Simulation summary

HSE06 predicts that Fe in place of Ga or In at the interface of In0.5Ga0.5P on GaAs(001) (1.56×10¹⁴ per cm²) has a partition energy (inside In0.5Ga0.5P less inside GaAs) of -0.16 eV.
HSE06 gives substitutional Bi on the Si site at the C49-TiSi2(010)/Si(001) interface (at a coverage of 1.69 × 10¹⁴ atoms cm⁻²) (remark: the contact is strongly strained; the reference site may not be converged; a lone dopant may differ; an idealized interface; the same calculation in r2SCAN failed its lab check) a partition energy (inside C49-TiSi2 less inside Si) of 1.67 eV.